Calculated properties

According to PET-OMAD-S+D3(BJ) (machine-learned potential), a neutral Na vacancy in NaAu3HfTe4 in P-43m (36-atom cell, from the pure elements) has an energy of formation of 0.90 eV.
At the r2SCAN level, the neutral point defect V_Sr in orthorhombic BaSrGe2 in Pmc21 (32-atom cell, from the pure elements) shows an energy of formation of 1.93 eV.
At the r2SCAN+SOC level, the neutral point defect Rh_Cu (site 3 of 3) in orthorhombic RhCu5 in Cmmm (36-atom cell, Cu-rich) (remark: doubtful: it includes the strain energy of another functional's geometry) shows an energy of formation of 0.20 eV.
According to r2SCAN, a neutral B interstitial in ZrCoCu2 in I4/mmm (36-atom cell, from the pure elements) has an energy of formation of 0.55 eV.
At the r2SCAN level, a neutral Ir-on-Ga antisite (site 1 of 2) in Ir4Ga3Al in P4/mmm (32-atom cell, from the pure elements) shows an energy of formation of 2.08 eV.
According to PBEsol, the neutral point defect V_Nb in rhombohedral LiSc2NbO6 in R3 (40-atom cell, from the pure elements) has an energy of formation of 16.96 eV.
According to r2SCAN, the neutral point defect V_Al (site 2 of 2) in rhombohedral InAl2N3 in R3 (24-atom cell, from the pure elements) has an energy of formation of 9.54 eV.
At the HSE06 level, the neutral point defect S_i in triclinic Ge6SSe3Te2 in P1 (36-atom cell, from the pure elements) (remark: doubtful: it includes the strain energy of another functional's geometry) shows an energy of formation of 1.73 eV.
At the r2SCAN+D3(BJ) level, a neutral Ba vacancy in BaMg2Ag4 in I4/mmm (28-atom cell, from the pure elements) shows an energy of formation of 2.80 eV.
According to r2SCAN, the neutral point defect V_Ca in trigonal BaCaCu2Si2 in P-3m1 (24-atom cell, from the pure elements) (remark: doubtful: it includes the strain energy of another functional's geometry) has an energy of formation of 4.05 eV.
According to N12, the neutral point defect V_Rh (site 3 of 3) in tetragonal La2Rh4AlGe3 in P-4m2 (30-atom cell, from the pure elements) (remark: doubtful: it includes the strain energy of another functional's geometry) has an energy of formation of 1.92 eV.
According to PET-OMAD-S (machine-learned potential), the neutral point defect V_Rh (site 1 of 4) in monoclinic Y3Rh8Ga in Cm (36-atom cell, from the pure elements) has an energy of formation of 1.44 eV.
At the SCAN level, the neutral point defect Ge_Pb in orthorhombic Ag2PbGeS4 in Ama2 (32-atom cell, from the pure elements) (remark: doubtful: it includes the strain energy of another functional's geometry) shows an energy of formation of 1.15 eV.
At the HSE06 level, the neutral point defect v_Ta (site 1 of 2) in rhombohedral Ta3V2C5 in R-3m (40-atom cell, from the pure elements) (remark: doubtful: it includes the strain energy of another functional's geometry) shows an energy of formation of 4.26 eV.
At the LDA level, a neutral In vacancy (site 4 of 6) in In6AlP3As4 in Cm (42-atom cell, from the pure elements) (remark: doubtful: it includes the strain energy of another functional's geometry) shows an energy of formation of 1.98 eV.
According to vdW-DF-C09, a neutral Si interstitial in LaSi2TaO8 in I-4 (24-atom cell, from the pure elements) (remark: doubtful: it includes the strain energy of another functional's geometry) has an energy of formation of 4.70 eV.
According to HSE06, the neutral point defect V_Au (5-fold site) in tetragonal La2Au3AgAl4 in P-4m2 (30-atom cell, from the pure elements) (remark: doubtful: it includes the strain energy of another functional's geometry) has an energy of formation of 2.80 eV.
According to PBEsol, the neutral point defect Pt_i in rhombohedral Ba2Pt6GaGe in R-3m (30-atom cell, from the pure elements) has an energy of formation of 1.00 eV.
At the r2SCAN level, a neutral Ru-on-Nb antisite (next to 4 Nb and 4 Ru) in Nb3Ru in P4/mmm (32-atom cell, Ru-rich) shows an energy of formation of 0.50 eV.
At the r2SCAN+SOC level, the neutral point defect Au_i in tetragonal Ba2Au3Sn4As in P-4m2 (30-atom cell, from the pure elements) (remark: doubtful: it includes the strain energy of another functional's geometry) shows an energy of formation of 0.51 eV.
At the r2SCAN+SOC level, a neutral Rh vacancy (next to 10 Rh and 2 V) in VRh7 in Fm-3m (32-atom cell, Rh-rich) (remark: doubtful) shows an energy of formation of 2.17 eV.
According to PBEsol, the neutral point defect Ga_Al in tetragonal Ga3Al2N2P3 in I-4m2 (50-atom cell, from the pure elements) has an energy of formation of 0.93 eV.
At the PET-OMat-S (machine-learned potential) level, the neutral point defect V_Ti in tetragonal TiNi9Sb2 in P4/mmm (48-atom cell, from the pure elements) shows an energy of formation of 3.49 eV.
According to PET-MAD-S 1.6 (machine-learned potential), the neutral point defect Zn_Au in tetragonal RuAuZn2 in P4/mmm (32-atom cell, from the pure elements) has an energy of formation of -0.03 eV.
At the PET-OMAD-S (machine-learned potential) level, a neutral Mg vacancy (next to 4 Mg and 12 Zn) in Mg3RuZn8 in P3m1 (36-atom cell, from the pure elements) shows an energy of formation of 1.33 eV.
According to r2SCAN, the neutral point defect V_Rb in rhombohedral Rb2ScInBr6 in R-3 (30-atom cell, from the pure elements) has an energy of formation of 4.10 eV.
According to PBEsol, the neutral point defect O_i in monoclinic CaZnAl in C2/m (36-atom cell, from the pure elements) has an energy of formation of -4.00 eV.
At the PBEsol level, the neutral point defect Ge_Si in orthorhombic SnSiGe2 in Pmc21 (32-atom cell, from the pure elements) (remark: doubtful: it includes the strain energy of another functional's geometry) shows an energy of formation of -0.05 eV.
According to PBEsol, the neutral point defect F_i in monoclinic CaNbSi2O7 in C2 (33-atom cell, from the pure elements) has an energy of formation of -3.73 eV.
According to MS0, the neutral point defect V_Hg in tetragonal Pd5HgP in P4/mmm (28-atom cell, from the pure elements) (remark: doubtful: it includes the strain energy of another functional's geometry) has an energy of formation of 2.43 eV.
At the MACE-MPA-0 (machine-learned potential) level, the neutral point defect Zn_Ga in rhombohedral Zr2ZnGa3 in R-3m (24-atom cell, from the pure elements) shows an energy of formation of 0.15 eV.
At the PBEsol level, the neutral point defect V_Se (site 2 of 3) in orthorhombic Pb4Sn2S3Se3 in Pmm2 (24-atom cell, from the pure elements) shows an energy of formation of 2.11 eV.